First-principles data

HSE predicts that a pair made of a missing N atom and Ge replacing Al (VN–GeAl) in AlN (charge -1, spin 1/2, about Cs symmetry, nucleus: Al with 3 N at 1.94 to 1.98 Å, with the most spin) (remark: this charge is never the stable one; the isotropic part lacks core polarization) has a ²⁷Al principal hyperfine constant A_ii (smallest in magnitude) of 25.5 MHz, an intermediate-magnitude principal value of the ²⁷Al hyperfine tensor of 36.8 MHz and a largest-magnitude principal value of the ²⁷Al hyperfine tensor of 56.7 MHz.
HSE gives Bi on Al's site in α-Al2O3 (R-3c) (charge -1, spin 1/2, about C3 symmetry, nucleus: Al with 6 O at 1.88 to 1.99 Å, 3.2 Å from the atom with the most spin) (remark: the isotropic part lacks core polarization) a ²⁷Al principal hyperfine constant A_ii (smallest in magnitude) of -1.70 MHz, an intermediate-magnitude principal value of the ²⁷Al hyperfine tensor of -1.70 MHz and a largest-magnitude principal value of the ²⁷Al hyperfine tensor of 4.75 MHz.